Computed values

formula, symmetry, functional, ΔE_f [eV per atom]
Y6BiSb2Se3, C2/m, r2SCAN+rVV10, -1.7
RbLiMg(BH4)4, Aea2, DFT-r2SCAN, -0.3
Y2Cu2Ga, Cmmm, DFT-r2SCAN, -0.4
SrPu2H8, C2/m, DFT-r2SCAN, -0.6
Ti5NbPd4, P4/mmm, DFT-r2SCAN, -0.4
Cs2SnS3, C2/m, r2SCAN+rVV10, -1.2
La2OSBr2, Pmc2_1, r2SCAN+rVV10, -2.8
Tl2AgCrCl6, C2/m, r2SCAN+U+rVV10, -1.2
LaAg2Zn, Fm-3m, DFT-r2SCAN, -0.2
AgPu4O12, C2/m, DFT-r2SCAN, -2.5
K3Cr2NpS6, C2/m, DFT-r2SCAN, -1.4
Pd3Au3In, R-3m, DFT-r2SCAN, -0.2